Calculated properties

Compound  Space group  System  Theory  Remark  Result
ZrLa2O2  I4/mmm  -  HISS+SOC  -  calculated band gap 0.00 eV
Zr4TiTaN6  Amm2  +2% biaxial strain in the (100) plane  PET-MAD-S 1.6 (machine-learned potential)  -  mean atomic volume 11.7 Å³/atom
PtTbSb  F-43m  -  HSE06  doubtful  calculated band gap 0.85 eV
AgPdTi2  Fm-3m  -  PET-OMat-S (machine-learned potential)  without LO-TO splitting  ω_max(Γ) 187 cm-1
Bi2S2Se  Pnnm  -  TASK  -  orientationally averaged effective hole mass (harmonic average) 0.248 mₑ
NiZr2S4  Cm  -  PBE0  -  calculated band gap 1.41 eV
Cd3BeTe4  R3m  -  HSE06  -  calculated band gap 1.84 eV
VLiCs2I6  P-3m1  uniaxially strained by +2% along [0001]  SevenNet-0 (machine-learned potential)  -  elastic strain energy 0.988 meV atom⁻¹; axial stress under uniaxial loading (tensile positive) 0.423 GPa